When a complex of a lanthanum-for-hafnium substitution and a lutetium-for-hafnium substitution in monoclinic hafnium(IV) oxide [P2₁/c] (charge -1, spin 1/2, about C1 symmetry, nucleus: O with 1 Hf at 2.07 Å, 1 O at 2.13 Å, 1 Lu at 2.14 Å and 1 La at 2.30 Å, with the most spin) is calculated with DD-PBE0 on HSE06 geometries (remark: this charge is never the stable one), the ¹⁷O isotropic hyperfine coupling constant is -51.6 MHz, the uniaxial hyperfine constant b of the oxygen-17 nucleus (A∥ = a + 2b) is -87.0 MHz, the C_Q(¹⁷O) is -9.30 MHz and the net unpaired spin inside the atomic Voronoi polyhedron is 0.528 electrons.